Formula & Space group & System & Theory & Remark & Result \\
\hline
calcium titanium trioxide(10$\bar{1}$1) & R$\bar{3}$, no. 148 & 4.4 Å film & DFT (LDA) & doubtful: it includes the strain energy of another functional's geometry & surface energy σ 1.18 J/m^2 \\
CoNb(010) & Pnma, no. 62 & 5.9 Å film & DFT (PBEsol) & - & surface energy σ 2.78 J/m^2 \\
Mo$_6$NbTaTi(110) & Fmm2, no. 42 & 8.6 Å film & optB88-vdW & - & electronic DOS in a window of about ±0.2 eV centered on the Fermi energy 0.912 states/eV per atom \\
ordered Mg$_{0.4}$Cd$_{0.6}$Se$_{0.4}$Te$_{0.6}$(100) & I$\bar{4}$m2, no. 119 & 4.5 Å film & DFT (r2SCAN) & - & surface energy σ 0.30 J/m^2 \\
Ge$_8$RuSi$_7$ & P$\bar{4}$m2, no. 115 & far pair & B1WC & - & calculated largest gap near E$_F$ 0.669 eV; calculated gap between the highest occupied and lowest unoccupied levels 0.669 eV \\
AlGa$_4$InP$_4$Sb$_2$ & Cm, no. 8 & - & PET-MAD-S 1.6 (machine-learned potential) & - & K$_0$ 64 GPa \\
AlAu$_2$Ti & Fm$\bar{3}$m, no. 225 & copper replacing gold, 1 in 16 & PET-OMat-S (machine-learned potential) & - & substitution energy E$_{sub}$ 0.41 eV \\
Al$_3$As$_2$Sb & P6$_3$mc, no. 186 & - & DFT (LDA) & - & electron effective mass m* 0.10 m_0 \\